An ultrathin sheet of CdCl$_{2}$ in #166 (2 monolayers) was studied in r2SCAN+D3(BJ), where its electron affinity (EA) equals 3.9 eV.

Neutral V_Rb in Au3Rb2KSb2 in R-3m (32-atom supercell) was studied in GGA-PBEsol, where its average outward movement of the atoms coordinating the defect site equals -0.096 Å and its largest displacement of a host atom equals 0.491 Å.